Crystal & Symmetry & Case & Theory & Remark & Result \\
\hline
ZnN6 (zinc nitride) & #5 & - & DFT-PBEsol & doubtful & CBM effective mass 1.41 m_0 \\
GdCuOSe & #129 & +1.5% uniaxial strain along [100] & MACE-MPA-0 (machine-learned potential) & - & cell volume per atom 17 A^3/atom \\
BeZn3SeTe3 & #8 & - & DFT-PBEsol & doubtful & static εr 10 \\
Zr2ZnAl & Cmmm & - & DFT-HSE06 & - & D(E) averaged from about 0.2 eV below to about 0.2 eV above EF 0.567 states/eV per atom; average vF 3.895 10⁵ m/s \\